Calculated properties

GGA-PBEsol run on CuAl2O4 in I41/amd, Si substituting for Al, 1 in 8 finished: density of states within about 0.4 eV of the Fermi level = 0.460 states/eV per atom, spin polarisation near the Fermi level = -70.13 %, net spin moment of the cell = 3 μB, largest spin moment on one atom = 0.534 μB
GGA-PBEsol run on La2Pd4InSi3 in P-4m2 finished: density of states within about 0.4 eV of the Fermi level = 0.578 states/eV per atom
rev-vdW-DF2 run on Mg3Pd4Al2 in P-3m1, (11-20) surface plane, slab thickness = 8.7 Å (remark: doubtful: it includes the strain energy of another functional's geometry) finished: surface energy = 1.2 J/m²
GGA-PBEsol run on TiAgCuAl9 in P4mm, tin atom occupying an aluminum lattice site (next to 8 Al, 2 Cu and 2 Ti), 1/36 substitution finished: substitution energy = 0.5 eV
r²SCAN run on B1 BaO, germanium atom occupying an oxygen lattice site, 1/27 substitution (remark: doubtful) finished: largest spin moment on one atom = 1.034 μB
HSE12 run on FeGeO3 clinopyroxene, (001) surface plane, slab thickness = 10.0 Å finished: calculated band gap = 2.4 eV
PET-OMat-S (machine-learned potential) run on Mg2Zn3SSe4 in Imm2 finished: shear modulus (Hill average) = 22.56 GPa, Young's modulus (Hill average) = 59.24 GPa, Poisson's ratio (Hill average) = 0.313, longitudinal speed of sound in a polycrystal = 4.513 km/s, transverse speed of sound in a polycrystal = 2.353 km/s, elastic Debye temperature = 271.2 K
GGA-PBEsol run on Y2NBi in P4/nmm, (100) surface plane, slab thickness = 9.0 Å finished: surface energy = 1.1 J/m²
HSE06+D3 run on MgWO4 in C2/c, ultrathin sheet, 2-layer finished: mean distance to the nearest neighbour = 1.846 Å, height between the outermost atoms = 10.69 Å, mean spacing of the layers = 6.306 Å
GGA-PBEsol run on DyCoIn5 in P4/mmm, magnesium atom occupying an indium lattice site (12-fold site), 1/20 substitution finished: density of states within about 0.4 eV of the Fermi level = 1.027 states/eV per atom, spin polarisation near the Fermi level = -60.22 %, net spin moment of the cell = 18.67 μB, largest spin moment on one atom = 4.676 μB
rev-vdW-DF2 run on Au3CuIn2Sn6 in P-3m1 finished: density of states within about 0.4 eV of the Fermi level = 0.408 states/eV per atom
GGA-PBEsol run on TiRu5Si4 in P4/mmm finished: volume = 13 Å³ per atom
HSE06 run on Sr2Rh4CuSb3 in P-4m2, neutral missing rhodium atom (site 3 of 3), 30-atom cell, μi = μi(pure element) (remark: doubtful: it includes the strain energy of another functional's geometry) finished: formation energy = 0.8 eV
r²SCAN run on inverse Heusler Fe2CoGe finished: density of states within about 0.4 eV of the Fermi level = 0.576 states/eV per atom, spin polarisation near the Fermi level = -25.47 %, largest spin moment on one atom = 2.802 μB
HSEsol run on PdAu6In2 in C2/m finished: density of states within about 0.2 eV of the Fermi level = 0.241 states/eV per atom
r²SCAN run on BaCuGe3 in I4mm finished: lattice constant a = 4.550 Å, lattice constant c = 10.23 Å